Relaxed structures from a DFT study of these cases:
- Mo(CO)6 adsorbed on Co(0001), with a full layer of H in fcc hollows
- the reaction Mo(CO)6 → Mo(CO)5* + CO* on Co(0001), with a full layer of H in fcc hollows

They can include metastable forms and reference structures, such as a clean host or a free molecule. Learned potentials proposed many of the starting structures, and made any amorphous part.

A slab (C6Co64H16MoO6, net moment 113.7 μB), relaxed in r2SCAN+rVV10 with the first 32 atoms held:
93
Lattice="9.8533 0 0 -4.9267 8.5332 0 0 0 27.5" pbc="T T F"
Co 0 1.422 6
Co 2.463 1.422 6
Co 4.927 1.422 6
Co 7.39 1.422 6
Co -1.232 3.556 6
Co 1.232 3.556 6
Co 3.695 3.556 6
Co 6.158 3.556 6
Co -2.463 5.689 6
Co 0 5.689 6
Co 2.463 5.689 6
Co 4.927 5.689 6
Co -3.695 7.822 6
Co -1.232 7.822 6
Co 1.232 7.822 6
Co 3.695 7.822 6
Co 1.232 0.711 8.001
Co 3.695 0.711 8.001
Co 6.158 0.711 8.001
Co 8.622 0.711 8.001
Co 0 2.844 8.001
Co 2.463 2.844 8.001
Co 4.927 2.844 8.001
Co 7.39 2.844 8.001
Co -1.232 4.978 8.001
Co 1.232 4.978 8.001
Co 3.695 4.978 8.001
Co 6.158 4.978 8.001
Co -2.463 7.111 8.001
Co 0 7.111 8.001
Co 2.463 7.111 8.001
Co 4.927 7.111 8.001
Co -0.004 1.423 10.055
Co 2.458 1.425 10.055
Co 4.923 1.425 10.055
Co 7.386 1.424 10.055
Co -1.237 3.558 10.055
Co 1.228 3.558 10.055
Co 3.69 3.556 10.055
Co 6.153 3.558 10.055
Co -2.468 5.691 10.056
Co -0.004 5.69 10.055
Co 2.458 5.691 10.055
Co 4.923 5.691 10.055
Co -3.699 7.825 10.055
Co -1.236 7.824 10.055
Co 1.227 7.825 10.055
Co 3.691 7.824 10.055
Co 1.226 0.713 12.037
Co 3.692 0.715 12.024
Co 6.16 0.715 12.035
Co 8.619 0.708 12.034
Co 0.002 2.844 12.025
Co 2.46 2.845 12.042
Co 4.927 2.843 12.037
Co 7.382 2.847 12.035
Co -1.237 4.982 12.035
Co 1.231 4.982 12.036
Co 3.69 4.976 12.025
Co 6.159 4.98 12.035
Co -2.466 7.108 12.035
Co -0.001 7.106 12.035
Co 2.457 7.115 12.035
Co 4.929 7.115 12.034
H 8.616 2.131 12.944
H -0.001 4.273 12.947
H 3.696 6.407 12.943
H -2.47 8.529 12.95
H 0.005 8.529 12.943
H 0.001 0.003 12.969
H 7.39 0 12.967
H 1.241 2.127 12.966
H 3.696 2.144 12.961
H 6.154 2.132 12.972
H -2.46 4.265 12.966
H 2.454 4.261 12.964
H 4.933 4.263 12.95
H -1.232 6.403 12.967
H 1.235 6.397 12.971
H 6.155 6.397 12.967
O 3.78 0.519 15.486
O -0.211 2.963 15.482
O 3.89 5.18 15.499
C 3.306 1.38 16.068
C 0.773 2.929 16.062
C 3.377 4.342 16.08
Mo 2.477 2.877 17.209
C 1.596 1.436 18.376
C 4.135 2.839 18.42
C 1.661 4.336 18.4
O 1.107 0.633 19.023
O 5.051 2.824 19.1
O 1.204 5.144 19.064

A slab (C6Co64H16MoO6, net moment 113.7 μB), relaxed in r2SCAN+rVV10 with the first 32 atoms held:
93
Lattice="9.8533 0 0 -4.9267 8.5332 0 0 0 27.5" pbc="T T F"
Co 0 1.422 6
Co 2.463 1.422 6
Co 4.927 1.422 6
Co 7.39 1.422 6
Co -1.232 3.556 6
Co 1.232 3.556 6
Co 3.695 3.556 6
Co 6.158 3.556 6
Co -2.463 5.689 6
Co 0 5.689 6
Co 2.463 5.689 6
Co 4.927 5.689 6
Co -3.695 7.822 6
Co -1.232 7.822 6
Co 1.232 7.822 6
Co 3.695 7.822 6
Co 1.232 0.711 8.001
Co 3.695 0.711 8.001
Co 6.158 0.711 8.001
Co 8.622 0.711 8.001
Co 0 2.844 8.001
Co 2.463 2.844 8.001
Co 4.927 2.844 8.001
Co 7.39 2.844 8.001
Co -1.232 4.978 8.001
Co 1.232 4.978 8.001
Co 3.695 4.978 8.001
Co 6.158 4.978 8.001
Co -2.463 7.111 8.001
Co 0 7.111 8.001
Co 2.463 7.111 8.001
Co 4.927 7.111 8.001
Co -0.006 1.425 10.054
Co 2.458 1.426 10.054
Co 4.92 1.424 10.055
Co 7.384 1.425 10.054
Co -1.238 3.558 10.054
Co 1.226 3.558 10.054
Co 3.689 3.559 10.056
Co 6.153 3.559 10.055
Co -2.469 5.692 10.055
Co -0.005 5.691 10.055
Co 2.458 5.692 10.057
Co 4.921 5.691 10.056
Co -3.702 7.824 10.056
Co -1.237 7.825 10.055
Co 1.227 7.824 10.056
Co 3.689 7.824 10.057
Co 1.232 0.709 12.028
Co 3.691 0.708 12.044
Co 6.154 0.707 12.034
Co 8.616 0.714 12.035
Co -0.008 2.848 12.029
Co 4.92 2.848 12.024
Co 7.392 2.848 12.034
Co 2.462 2.85 12.033
Co -1.237 4.973 12.027
Co 1.23 4.976 12.04
Co 3.69 4.978 12.038
Co 6.157 4.979 12.04
Co -2.473 7.116 12.031
Co 0.001 7.119 12.03
Co 2.46 7.113 12.036
Co 4.924 7.111 12.038
H 1.232 2.138 12.939
H 6.164 2.131 12.938
H -1.232 6.4 12.928
H 4.922 0.005 12.976
H 7.389 0.002 12.965
H 9.85 0.001 12.954
H 3.686 2.128 12.955
H 8.621 2.131 12.964
H -0.003 4.268 12.961
H 2.464 4.263 12.972
H 4.928 4.269 12.961
H 7.386 4.266 12.968
H -3.694 6.399 12.97
H 1.226 6.398 12.961
H 3.694 6.4 12.964
H -2.46 8.532 12.973
O 0.556 1.386 15.5
O 5.149 2.29 15.502
O -1.292 6.406 15.596
C 1.486 1.084 16.09
C 4.401 1.658 16.089
C -1.487 7.385 16.15
Mo 3.104 0.56 17.246
C 2.784 2.232 18.393
C 4.686 0.047 18.45
C -3.083 8.018 18.46
O 2.61 3.164 19.029
O -3.779 7.417 19.136
O 0.639 8.298 19.119

A slab (C6Co64H16MoO6, net moment 113.7 μB), relaxed in r2SCAN+rVV10 with the first 32 atoms held:
93
Lattice="9.8533 0 0 -4.9267 8.5332 0 0 0 27.5" pbc="T T F"
Co 0 1.422 6
Co 2.463 1.422 6
Co 4.927 1.422 6
Co 7.39 1.422 6
Co -1.232 3.556 6
Co 1.232 3.556 6
Co 3.695 3.556 6
Co 6.158 3.556 6
Co -2.463 5.689 6
Co 0 5.689 6
Co 2.463 5.689 6
Co 4.927 5.689 6
Co -3.695 7.822 6
Co -1.232 7.822 6
Co 1.232 7.822 6
Co 3.695 7.822 6
Co 1.232 0.711 8.001
Co 3.695 0.711 8.001
Co 6.158 0.711 8.001
Co 8.622 0.711 8.001
Co 0 2.844 8.001
Co 2.463 2.844 8.001
Co 4.927 2.844 8.001
Co 7.39 2.844 8.001
Co -1.232 4.978 8.001
Co 1.232 4.978 8.001
Co 3.695 4.978 8.001
Co 6.158 4.978 8.001
Co -2.463 7.111 8.001
Co 0 7.111 8.001
Co 2.463 7.111 8.001
Co 4.927 7.111 8.001
Co -0.003 1.425 10.056
Co 2.459 1.425 10.056
Co 4.922 1.424 10.056
Co 7.385 1.425 10.055
Co -1.236 3.558 10.055
Co 1.227 3.558 10.055
Co 3.69 3.559 10.054
Co 6.155 3.559 10.054
Co -2.468 5.693 10.056
Co -0.004 5.692 10.055
Co 2.459 5.692 10.055
Co 4.922 5.691 10.054
Co -3.699 7.825 10.056
Co -1.236 7.825 10.056
Co 1.228 7.825 10.055
Co 3.691 7.824 10.055
Co 1.23 0.714 12.036
Co 3.693 0.712 12.036
Co 6.153 0.714 12.036
Co 8.62 0.716 12.027
Co -0.002 2.84 12.033
Co 2.459 2.848 12.04
Co 4.926 2.841 12.024
Co 7.389 2.846 12.042
Co -1.239 4.98 12.027
Co 1.236 4.98 12.03
Co 3.686 4.984 12.033
Co 6.162 4.983 12.032
Co -2.467 7.112 12.038
Co -0.001 7.114 12.038
Co 2.461 7.109 12.033
Co 4.925 7.108 12.037
H 0 4.264 12.936
H 4.927 4.273 12.931
H 2.46 8.531 12.946
H 2.463 0 12.964
H 4.927 0.001 12.968
H -1.232 2.137 12.967
H 1.232 2.135 12.97
H 3.69 2.134 12.956
H 6.163 2.132 12.965
H 2.467 4.263 12.973
H 7.387 4.264 12.968
H -1.228 6.401 12.959
H 1.23 6.402 12.963
H 3.696 6.402 12.968
H 6.157 6.4 12.97
H -4.924 8.53 12.95
O 4.494 3.527 15.504
O 0.093 5.161 15.524
O 3.669 8.158 15.512
C 3.863 4.29 16.073
C 1.069 5.322 16.093
C 3.342 7.226 16.086
Mo 2.769 5.604 17.216
C 2.208 4.025 18.399
C 4.428 5.884 18.392
C 1.713 6.868 18.441
O 1.897 3.148 19.061
O 5.348 6.038 19.05
O 1.13 7.563 19.134

A slab (C6Co64H16MoO6, net moment 113.7 μB), relaxed in r2SCAN+rVV10 with the first 32 atoms held:
93
Lattice="9.8533 0 0 -4.9267 8.5332 0 0 0 27.5" pbc="T T F"
Co 0 1.422 6
Co 2.463 1.422 6
Co 4.927 1.422 6
Co 7.39 1.422 6
Co -1.232 3.556 6
Co 1.232 3.556 6
Co 3.695 3.556 6
Co 6.158 3.556 6
Co -2.463 5.689 6
Co 0 5.689 6
Co 2.463 5.689 6
Co 4.927 5.689 6
Co -3.695 7.822 6
Co -1.232 7.822 6
Co 1.232 7.822 6
Co 3.695 7.822 6
Co 1.232 0.711 8.001
Co 3.695 0.711 8.001
Co 6.158 0.711 8.001
Co 8.622 0.711 8.001
Co 0 2.844 8.001
Co 2.463 2.844 8.001
Co 4.927 2.844 8.001
Co 7.39 2.844 8.001
Co -1.232 4.978 8.001
Co 1.232 4.978 8.001
Co 3.695 4.978 8.001
Co 6.158 4.978 8.001
Co -2.463 7.111 8.001
Co 0 7.111 8.001
Co 2.463 7.111 8.001
Co 4.927 7.111 8.001
Co -0.005 1.424 10.055
Co 2.459 1.425 10.055
Co 4.922 1.425 10.055
Co 7.386 1.425 10.055
Co -1.236 3.558 10.055
Co 1.227 3.557 10.054
Co 3.691 3.559 10.056
Co 6.154 3.558 10.055
Co -2.469 5.691 10.056
Co -0.004 5.691 10.055
Co 2.46 5.691 10.057
Co 4.922 5.691 10.057
Co -3.7 7.824 10.056
Co -1.236 7.824 10.053
Co 1.228 7.824 10.055
Co 3.691 7.825 10.055
Co 1.23 0.711 12.023
Co 3.694 0.716 12.036
Co 6.154 0.711 12.021
Co 8.621 0.72 12.04
Co -0.009 2.84 12.036
Co 2.466 2.847 12.038
Co 4.919 2.846 12.035
Co 7.396 2.844 12.04
Co -1.236 4.981 12.022
Co 1.234 4.983 12.035
Co 3.692 4.979 12.034
Co 6.156 4.982 12.039
Co -2.468 7.111 12.034
Co 0.001 7.112 12.037
Co 2.459 7.108 12.036
Co 4.926 7.11 12.04
H 1.232 2.143 12.946
H 6.16 2.143 12.944
H 0.008 4.261 12.942
H -2.457 8.53 12.95
H 2.472 8.53 12.947
H -1.232 2.133 12.993
H 3.694 2.13 12.975
H 2.462 4.266 12.966
H 4.928 4.266 12.963
H 7.384 4.261 12.958
H -3.693 6.401 12.973
H -1.23 6.407 12.952
H 1.228 6.401 12.974
H 3.695 6.401 12.964
H -0.005 8.53 12.957
H 4.919 8.53 12.956
O 1.211 0.844 15.485
O 6.38 0.912 15.468
O -1.035 4.918 15.473
C 7.241 1.39 16.047
C 0.36 1.344 16.059
C -1.07 3.934 16.051
Mo -1.117 2.223 17.189
C 8.705 0.554 18.385
C 0.341 3.029 18.391
C 7.301 3.093 18.373
O 6.508 3.579 19.034
O 1.149 3.476 19.061
O 3.767 8.163 19.054

A slab (C6Co64H16MoO6, net moment 113.7 μB), relaxed in r2SCAN+rVV10 with the first 32 atoms held:
93
Lattice="9.8533 0 0 -4.9267 8.5332 0 0 0 27.5" pbc="T T F"
Co 0 1.422 6
Co 2.463 1.422 6
Co 4.927 1.422 6
Co 7.39 1.422 6
Co -1.232 3.556 6
Co 1.232 3.556 6
Co 3.695 3.556 6
Co 6.158 3.556 6
Co -2.463 5.689 6
Co 0 5.689 6
Co 2.463 5.689 6
Co 4.927 5.689 6
Co -3.695 7.822 6
Co -1.232 7.822 6
Co 1.232 7.822 6
Co 3.695 7.822 6
Co 1.232 0.711 8.001
Co 3.695 0.711 8.001
Co 6.158 0.711 8.001
Co 8.622 0.711 8.001
Co 0 2.844 8.001
Co 2.463 2.844 8.001
Co 4.927 2.844 8.001
Co 7.39 2.844 8.001
Co -1.232 4.978 8.001
Co 1.232 4.978 8.001
Co 3.695 4.978 8.001
Co 6.158 4.978 8.001
Co -2.463 7.111 8.001
Co 0 7.111 8.001
Co 2.463 7.111 8.001
Co 4.927 7.111 8.001
Co -0.005 1.424 10.055
Co 2.46 1.425 10.054
Co 4.922 1.425 10.055
Co 7.386 1.425 10.055
Co -1.235 3.557 10.055
Co 1.227 3.557 10.054
Co 3.69 3.559 10.056
Co 6.154 3.558 10.054
Co -2.468 5.691 10.055
Co -0.004 5.691 10.054
Co 2.459 5.692 10.056
Co 4.923 5.691 10.057
Co -3.7 7.824 10.055
Co -1.236 7.825 10.054
Co 1.228 7.824 10.055
Co 3.691 7.825 10.055
Co 1.23 0.711 12.021
Co 3.697 0.715 12.037
Co 6.154 0.708 12.024
Co 8.619 0.719 12.039
Co -0.008 2.84 12.036
Co 2.466 2.845 12.037
Co 4.919 2.846 12.032
Co 7.397 2.847 12.039
Co -1.234 4.978 12.024
Co 1.234 4.982 12.033
Co 3.692 4.979 12.032
Co 6.158 4.982 12.042
Co -2.468 7.109 12.033
Co 0.001 7.113 12.036
Co 2.459 7.11 12.035
Co 4.927 7.109 12.038
H 1.233 2.141 12.948
H 6.159 2.142 12.937
H 0.01 4.261 12.943
H -1.23 6.403 12.949
H -2.454 8.528 12.947
H 3.694 2.129 12.973
H 8.622 2.132 12.988
H 2.464 4.265 12.965
H 4.928 4.267 12.96
H 7.385 4.263 12.964
H -3.693 6.4 12.975
H 1.227 6.399 12.97
H 3.694 6.4 12.961
H -0.005 8.531 12.964
H 2.47 8.531 12.953
H 4.919 8.53 12.952
O 1.276 0.785 15.489
O 6.471 1.139 15.485
O -0.778 5.02 15.512
C 0.461 1.343 16.062
C 7.356 1.568 16.065
C -0.838 4.028 16.075
Mo -0.952 2.31 17.201
C 8.774 0.645 18.394
C 0.565 3.032 18.38
C 7.535 3.258 18.404
O 1.409 3.433 19.035
O 6.781 3.787 19.078
O 3.772 8.258 19.063

A slab (C6Co64H16MoO6, net moment 112.4 μB), relaxed in r2SCAN+rVV10 with the first 32 atoms held:
93
Lattice="9.8533 0 0 -4.9267 8.5332 0 0 0 27.5" pbc="T T F"
Co 0 1.422 6
Co 2.463 1.422 6
Co 4.927 1.422 6
Co 7.39 1.422 6
Co -1.232 3.556 6
Co 1.232 3.556 6
Co 3.695 3.556 6
Co 6.158 3.556 6
Co -2.463 5.689 6
Co 0 5.689 6
Co 2.463 5.689 6
Co 4.927 5.689 6
Co -3.695 7.822 6
Co -1.232 7.822 6
Co 1.232 7.822 6
Co 3.695 7.822 6
Co 1.232 0.711 8.001
Co 3.695 0.711 8.001
Co 6.158 0.711 8.001
Co 8.622 0.711 8.001
Co 0 2.844 8.001
Co 2.463 2.844 8.001
Co 4.927 2.844 8.001
Co 7.39 2.844 8.001
Co -1.232 4.978 8.001
Co 1.232 4.978 8.001
Co 3.695 4.978 8.001
Co 6.158 4.978 8.001
Co -2.463 7.111 8.001
Co 0 7.111 8.001
Co 2.463 7.111 8.001
Co 4.927 7.111 8.001
Co -0.01 1.422 10.032
Co 2.459 1.442 10.024
Co 4.93 1.419 10.028
Co 7.386 1.423 10.042
Co -1.238 3.55 10.031
Co 6.166 3.557 10.034
Co 0.012 5.679 10.023
Co 4.91 5.682 10.026
Co 1.23 7.831 10.028
Co 3.698 7.832 10.034
Co 1.234 3.56 10.066
Co 3.693 3.556 10.062
Co -2.466 5.73 10.07
Co 2.46 5.691 10.062
Co -3.662 7.803 10.07
Co -1.267 7.804 10.061
Co 1.215 0.713 11.965
Co 3.703 0.709 11.951
Co 8.607 0.71 12.036
Co -0.01 2.839 11.997
Co 4.963 2.832 11.99
Co 7.38 2.835 12.038
Co -1.241 4.964 11.964
Co 6.163 4.971 11.969
Co 0.003 7.121 11.951
Co 2.472 7.149 11.994
Co 4.92 7.119 11.969
Co 6.172 0.72 12.057
Co 2.451 2.868 12.099
Co 1.246 4.959 12.098
Co 3.664 4.963 12.084
Co -2.457 7.117 12.638
H 0.011 0.004 12.919
H 1.228 2.094 12.919
H 3.73 2.139 12.864
H 8.619 2.133 12.934
H 4.943 4.244 12.898
H -2.453 4.268 12.922
H -0.035 4.281 12.916
H 1.252 6.428 12.868
H 3.687 6.424 12.905
H 0.002 8.531 12.907
H 2.448 0.161 12.958
H 6.156 2.129 12.991
H -1.096 6.309 12.954
H 6.032 6.331 12.968
H 2.459 8.531 12.99
H 2.44 4.253 13.139
C -2.421 7.128 14.412
Mo 2.171 4.103 15.191
C 3.197 2.335 15.329
C 3.943 5.108 15.337
C 1.18 5.892 15.333
C 0.387 3.098 15.36
O 3.781 1.37 15.525
O 0.65 6.886 15.533
O -0.592 2.552 15.59
O 4.92 5.663 15.562
O -2.387 7.135 15.551
C 2.179 4.106 17.158
O 2.195 4.113 18.305
